At the a fit to the RPA's screening (on r2SCAN's bands) level, Bi(IO3)2Br (C2) shows a reciprocal screening length of 1.25 Å⁻¹. According to PBE, B1 HfN has a heat of formation of -1.66 eV/atom. In the lab, it shows a formation enthalpy of -374 kJ/mol, or -1.94 eV/atom (298 K). According to r2SCAN, Pt$_2$NdB$_2$C (I4/mmm) has a heat of formation of -0.71 eV/atom. According to HSE (33% exact exchange) defect energies in mass action, Zn-doped CuI (10^18.5 cm⁻³) grown at 350 °C with an anion share of 0.6 has a base-10 logarithm of the hole concentration per cm³ of 19.44. According to HSE06, Na3TlI4 (Cmmm) has a calculated lowest direct bandgap of 4.04 eV. According to r2SCAN, LaKF$_4$ (I4$_1$/amd) has a ρ of 4.14 g/cm^3 and an E$_{coh}$ of 5.37 eV/atom. According to G0W0 with the Bethe-Salpeter equation (from r2SCAN), LaTaO2F4 (I4/m) has a lowest zero-momentum exciton energy E$_X$ (G0W0/BSE) of 4.60 eV and a calculated E$_b$ of the optical-gap exciton of 1.42 eV. According to r2SCAN+rVV10, YTlO$_2$Br$_2$ (Pmmn) has a total magnetic moment per atom of 0.00 μB per atom.